Computed values

NbRh3Ga2 (P4/mmm) was studied in r2SCAN, where its interband contribution to ε2 at 3 eV equals 17 and its interband contribution to ε2 at 5 eV equals 9.7.

Within r2SCAN, SrMgAg2 (P63/mmc) is found to have an interband contribution to ε2 at 3 eV of 2.9 and an interband contribution to ε2 at 5 eV of 3.5.

La2IrPt (Amm2) was studied in r2SCAN, where its interband contribution to ε2 at 3 eV equals 16 and its interband contribution to ε2 at 5 eV equals 8.8.

Within r2SCAN, Ag4TeS (Imma) is found to have an interband contribution to ε2 at 0.5 eV of 5.7, an interband contribution to ε2 at 0.75 eV of 5.4, an interband contribution to ε2 at 1 eV of 6.1, an interband contribution to ε2 at 1.25 eV of 9.8, an interband contribution to ε2 at 1.5 eV of 12 and an interband contribution to ε2 at 2 eV of 8.0.

CaNi2Zn2 (I4/mmm) was studied in r2SCAN, where its interband contribution to ε2 at 0.5 eV equals 74, its interband contribution to ε2 at 0.75 eV equals 69, its interband contribution to ε2 at 1 eV equals 45, its interband contribution to ε2 at 1.25 eV equals 34, its interband contribution to ε2 at 1.5 eV equals 22 and its interband contribution to ε2 at 2 eV equals 13.

Within r2SCAN, LuPdIn (P-62m) is found to have an interband contribution to ε2 at 3 eV of 9.5 and an interband contribution to ε2 at 5 eV of 6.9.

BaPt2B (Ima2) was studied in r2SCAN, where its interband contribution to ε2 at 0.5 eV equals 42, its interband contribution to ε2 at 0.75 eV equals 21, its interband contribution to ε2 at 1 eV equals 14, its interband contribution to ε2 at 1.25 eV equals 23, its interband contribution to ε2 at 1.5 eV equals 18 and its interband contribution to ε2 at 2 eV equals 14.

Within r2SCAN, LaPdGa11 (C2/m) is found to have an interband contribution to ε2 at 0.5 eV of 160, an interband contribution to ε2 at 0.75 eV of 123, an interband contribution to ε2 at 1 eV of 86, an interband contribution to ε2 at 1.25 eV of 67, an interband contribution to ε2 at 1.5 eV of 54 and an interband contribution to ε2 at 2 eV of 31.

Sc4RhCu2In (R-3m) was studied in r2SCAN, where its interband contribution to ε2 at 3 eV equals 11 and its interband contribution to ε2 at 5 eV equals 11.

Within r2SCAN, HfZrC (P3m1) is found to have an interband contribution to ε2 at 0.5 eV of 29, an interband contribution to ε2 at 0.75 eV of 30, an interband contribution to ε2 at 1 eV of 30, an interband contribution to ε2 at 1.25 eV of 13, an interband contribution to ε2 at 1.5 eV of 10 and an interband contribution to ε2 at 2 eV of 13.

Pd6P (P21/c) was studied in r2SCAN, where its interband contribution to ε2 at 0.5 eV equals 89, its interband contribution to ε2 at 0.75 eV equals 55, its interband contribution to ε2 at 1 eV equals 43, its interband contribution to ε2 at 1.25 eV equals 34, its interband contribution to ε2 at 1.5 eV equals 27 and its interband contribution to ε2 at 2 eV equals 18.

LaNiAs (P63/mmc) was studied in r2SCAN, where its interband contribution to ε2 at 3 eV equals 8.7 and its interband contribution to ε2 at 5 eV equals 7.6.

VCrRuAl (F-43m) was studied in r2SCAN, where its interband contribution to ε2 at 0.5 eV equals 41, its interband contribution to ε2 at 0.75 eV equals 16, its interband contribution to ε2 at 1 eV equals 12, its interband contribution to ε2 at 1.25 eV equals 16, its interband contribution to ε2 at 1.5 eV equals 25 and its interband contribution to ε2 at 2 eV equals 21.

Within r2SCAN, Y2Cu4GeSi3 (P-4m2) is found to have an interband contribution to ε2 at 0.5 eV of 53, an interband contribution to ε2 at 0.75 eV of 26, an interband contribution to ε2 at 1 eV of 18, an interband contribution to ε2 at 1.25 eV of 17, an interband contribution to ε2 at 1.5 eV of 18 and an interband contribution to ε2 at 2 eV of 18.

Heusler YCu2In was studied in r2SCAN, where its interband contribution to ε2 at 0.5 eV equals 16, its interband contribution to ε2 at 0.75 eV equals 17, its interband contribution to ε2 at 1 eV equals 26, its interband contribution to ε2 at 1.25 eV equals 23, its interband contribution to ε2 at 1.5 eV equals 19 and its interband contribution to ε2 at 2 eV equals 18.

Within r²SCAN+rVV10, La6AsP2Te3 (C2/m) is found to have an interband contribution to ε2 at 0.5 eV of 13, an interband contribution to ε2 at 0.75 eV of 6.3, an interband contribution to ε2 at 1 eV of 8.4, an interband contribution to ε2 at 1.25 eV of 3.0, an interband contribution to ε2 at 1.5 eV of 1.6 and an interband contribution to ε2 at 2 eV of 1.6.

Within r2SCAN, LaScPt2Ga (I-4m2) is found to have an interband contribution to ε2 at 3 eV of 10 and an interband contribution to ε2 at 5 eV of 7.5.

LiLaGe2 (Pnma) was studied in r2SCAN, where its interband contribution to ε2 at 0.5 eV equals 17, its interband contribution to ε2 at 0.75 eV equals 20, its interband contribution to ε2 at 1 eV equals 18, its interband contribution to ε2 at 1.25 eV equals 17, its interband contribution to ε2 at 1.5 eV equals 16 and its interband contribution to ε2 at 2 eV equals 16.

La2Mg4CuAu (Amm2) was studied in r2SCAN, where its interband contribution to ε2 at 0.5 eV equals 58, its interband contribution to ε2 at 0.75 eV equals 46, its interband contribution to ε2 at 1 eV equals 31, its interband contribution to ε2 at 1.25 eV equals 30, its interband contribution to ε2 at 1.5 eV equals 33 and its interband contribution to ε2 at 2 eV equals 22.

Within r²SCAN+rVV10, PtSn5Se4 (I4/mmm) is found to have an interband contribution to ε2 at 3 eV of 16 and an interband contribution to ε2 at 5 eV of 5.6.

Within r2SCAN, Y8C3O2 (C2/m) is found to have an interband contribution to ε2 at 3 eV of 6.3 and an interband contribution to ε2 at 5 eV of 4.2.

Within r2SCAN, Fe2PtCu (P4/mmm) is found to have an interband contribution to ε2 at 3 eV of 13 and an interband contribution to ε2 at 5 eV of 6.6.

Within r2SCAN, BaIr6Ga12 (R-3m) is found to have an interband contribution to ε2 at 0.5 eV of 51, an interband contribution to ε2 at 0.75 eV of 35, an interband contribution to ε2 at 1 eV of 30, an interband contribution to ε2 at 1.25 eV of 22, an interband contribution to ε2 at 1.5 eV of 13 and an interband contribution to ε2 at 2 eV of 17.

Within r2SCAN, La6Zn2Al (Immm) is found to have an interband contribution to ε2 at 3 eV of 7.8 and an interband contribution to ε2 at 5 eV of 4.6.

Ti4Co5Ni (P4/mmm) was studied in r2SCAN, where its interband contribution to ε2 at 0.5 eV equals 61, its interband contribution to ε2 at 0.75 eV equals 40, its interband contribution to ε2 at 1 eV equals 20, its interband contribution to ε2 at 1.25 eV equals 18, its interband contribution to ε2 at 1.5 eV equals 21 and its interband contribution to ε2 at 2 eV equals 23.

Within r2SCAN, LiNi3Ge (Cmcm) is found to have an interband contribution to ε2 at 0.5 eV of 77, an interband contribution to ε2 at 0.75 eV of 41, an interband contribution to ε2 at 1 eV of 30, an interband contribution to ε2 at 1.25 eV of 25, an interband contribution to ε2 at 1.5 eV of 20 and an interband contribution to ε2 at 2 eV of 16.

CaRhZnGa2 (I-4m2) was studied in r2SCAN, where its interband contribution to ε2 at 3 eV equals 8.8 and its interband contribution to ε2 at 5 eV equals 5.3.

Within r²SCAN+rVV10, La5AuTe4 (I4/m) is found to have an interband contribution to ε2 at 0.5 eV of 42, an interband contribution to ε2 at 0.75 eV of 41, an interband contribution to ε2 at 1 eV of 28, an interband contribution to ε2 at 1.25 eV of 14, an interband contribution to ε2 at 1.5 eV of 8.7 and an interband contribution to ε2 at 2 eV of 3.7.

CaRhGa2 (Pnma) was studied in r2SCAN, where its interband contribution to ε2 at 3 eV equals 13 and its interband contribution to ε2 at 5 eV equals 6.4.

Within r2SCAN, TaNbMo2 (P4/mmm) is found to have an interband contribution to ε2 at 0.5 eV of 48, an interband contribution to ε2 at 0.75 eV of 32, an interband contribution to ε2 at 1 eV of 27, an interband contribution to ε2 at 1.25 eV of 28, an interband contribution to ε2 at 1.5 eV of 23 and an interband contribution to ε2 at 2 eV of 17.

NaCuZrTe2S (C2/m) was studied in r2SCAN, where its interband contribution to ε2 at 3 eV equals 5.1 and its interband contribution to ε2 at 5 eV equals 8.2.

MgZr3Ir4 (R-3m) was studied in r2SCAN, where its interband contribution to ε2 at 3 eV equals 16 and its interband contribution to ε2 at 5 eV equals 14.